DFT results

Formula; Space group; Theory; Mass density [g/cm3]; Decomposition energy (negative if stable) [meV atom⁻¹]; Crystal binding energy relative to isolated atoms [eV/atom]; Density of states at the Fermi level [per eV per atom]
NbRhSb; Pnma; DFT (r2SCAN); 9.88; 221; 5.19; 0.37